Simulation summary

Crystal	Space group	Functional	Remark	E_f [eV per atom]
As1 Cu1 O4	I41md	TM	doubtful: it includes the strain energy of another functional's geometry	-0.91